DFT results

DFT (r2SCAN) run on Cu2MoBr6 (R-3), -2.4% biaxial strain in the (0001) plane finished: net spin moment = 0.22 μB per atom
DFT (r2SCAN) run on CuNi₂ (#164) finished: electronic density of states near the Fermi level (within about 0.4 eV) = 0.978 states/eV per atom, spin polarization near E_F = -66.59 %, maximum local spin moment = 0.699 μ_B
TM run on GaAl₃P₂Sb₂ (#6) finished: cell volume per atom = 24.1 Å³/atom
PET-OMat-S (machine-learned potential) run on AuHf₄C₂P (#187) finished: lowest zone-center optical phonon frequency (negative if imaginary) = 61.53 1/cm
DFT (PBEsol) run on Nb4Mo3Pt (Pmmm), +3% biaxial strain in the (001) plane finished: cell volume per atom = 16.8 Å³/atom
DFT (PBEsol) run on B11 CuTi, (110) in-plane biaxial strain of +1.5% finished: electronic density of states near the Fermi level (within about 0.2 eV) = 0.610 states/eV per atom, mean magnitude of the group velocity on the Fermi surface = 3.882 10⁵ m/s, ΔE vs. the undeformed cell = 5.150 meV per atom, average in-plane stress (tensile positive) = 3.870 GPa
r2SCAN+D4 run on CuCa (#63) finished: electronic density of states near the Fermi level (within about 0.2 eV) = 0.517 states/eV per atom, mean magnitude of the group velocity on the Fermi surface = 5.653 10⁵ m/s, unscreened plasma energy averaged over polarisation directions = 4.979 eV, ρ_0λ averaged over transport directions = 13.80 10⁻¹⁶ Ω m²
hybrid DFT (HSE06) run on InAuCu₂ (#123) finished: bulk modulus B = 115 GPa